Computed values

Within MACE-MPA-0 (machine-learned potential), a Zn4IrSc5(101) slab [P4/mmm, no. 123] (12.8 Å thick layer) is found to have a surface energy per unit area of 1.43 J/m².